Calculated properties

Formula & Symmetry & Method & Result \\
\hline
Rb₂Zn(SeO₄)₂·6H₂O & P2₁/c, No. 14 & r2SCAN & effective mass of electrons at an angle of 20° to [101̄] 0.58 m0; effective mass of electrons at an angle of 2° to [101] 0.59 m0; electron effective mass along the b axis 0.61 m0 \\
NbTeSe₂ & P2/m, No. 10 & r2SCAN+rVV10 & Vzz(Te) -49.0 ×10²¹ V/m²; asymmetry parameter of the electric field gradient at Te 0.49 \\
Rb₂SrCd₂Te₄ & C2/m, No. 12 & r2SCAN+rVV10 & energy separation ΔE to the next valence band 0.04 eV \\
RbNb₄Cl₁₁ & Pmma, No. 51 & r2SCAN & occupation n_4p per Rb atom 6.0; centroid of the occupied Rb 4p PDOS (E_VBM = 0) -11.57 eV; occupation n_4d per Nb atom 3.8; centroid of the occupied Nb 4d PDOS (E_VBM = 0) -3.01 eV; occupation n_3p per Cl atom 5.3; centroid of the occupied Cl 3p PDOS (E_VBM = 0) -4.77 eV \\